DFT results

the Si(NHSiH₃)(NH₂)₂-NH₂ + H₃O⁺ acid hydrolysis reaction in water (Si–N cleavage, silicon nitride cluster model) (explicit solvation by 3 further H2O, 1 mol dm⁻³ etchant, by an associative mechanism) was studied in ωB97M-V/SMD//B3LYP-D4 (remark: this method missed its lab check; ωB97M-V's Si-N barriers are far below those from measured etch rates), where its gas-phase electronic part of the Gibbs energy barrier at 25 °C equals -31.9 kJ/mol, its continuum solvation part of the Gibbs energy barrier at 25 °C equals 63.1 kJ/mol, its thermal enthalpy part of the Gibbs energy barrier at 25 °C equals -6.3 kJ/mol and its entropic (-TΔS) part of the Gibbs energy barrier at 25 °C equals 15.1 kJ/mol. In-As bond breaking by H2O in the water-solvated In(OH)₂(H₂O)-AsH₂ cluster model of InAs (neat H₂O, hydrolytic route, 4 added explicit H₂O) was studied in ωB97M-V/SMD//B3LYP-D4 (remark: this method missed its lab check; the metal has fewer neighbors than in many solids, so may react far more easily than its film; the metal may hold too few waters; ωB97M-V's barriers on metals are below measured ones), where its gas-phase electronic part of the Gibbs energy barrier at 25 °C equals 163.5 kJ/mol, its continuum solvation part of the Gibbs energy barrier at 25 °C equals -49.7 kJ/mol, its zero-point part of the Gibbs energy barrier at 25 °C equals -15.0 kJ/mol, its thermal enthalpy part of the Gibbs energy barrier at 25 °C equals -1.7 kJ/mol and its entropic (-TΔS) part of the Gibbs energy barrier at 25 °C equals 4.3 kJ/mol. the aqueous oxidation of the Si-Si bond of SiH(SiH3)F-SiH3 (a cluster model of silicon) by HO2⁻ (3 further explicit waters, etchant at 1 mol/L, multistep oxidation) was studied in ωB97M-V/SMD//B3LYP-D4 (remark: this method missed its lab check; another of the molecules may react from a side branch more easily), where its gas-phase electronic part of the Gibbs energy barrier at 25 °C equals 14.7 kJ/mol, its continuum solvation part of the Gibbs energy barrier at 25 °C equals 20.1 kJ/mol, its zero-point part of the Gibbs energy barrier at 25 °C equals -5.0 kJ/mol, its thermal enthalpy part of the Gibbs energy barrier at 25 °C equals -2.0 kJ/mol and its entropic (-TΔS) part of the Gibbs energy barrier at 25 °C equals 5.0 kJ/mol. Within ωB97M-V/SMD//B3LYP-D4, the aqueous H₂O₂ etch step on an oxidized Nb nitride surface (cluster NbO(OH)₂-NHNbO(OH)₂, Nb-N bond broken, O-O bond kept) (3 additional explicit water molecules, 1 M etchant, pathway in which the metal first binds the incoming group) (remark: this method missed its lab check; the metal has fewer neighbors than in many solids, so may react far more easily than its film; the metal may hold too few waters; ωB97M-V's barriers on metals are below measured ones; forms with a further bridge, which can be much lower, were left out) is found to have a gas-phase electronic part of the Gibbs energy barrier at 25 °C of 31.2 kJ/mol, a continuum solvation part of the Gibbs energy barrier at 25 °C of -6.3 kJ/mol, a zero-point part of the Gibbs energy barrier at 25 °C of -15.6 kJ/mol, a thermal enthalpy part of the Gibbs energy barrier at 25 °C of 1.3 kJ/mol and an entropic (-TΔS) part of the Gibbs energy barrier at 25 °C of -3.1 kJ/mol.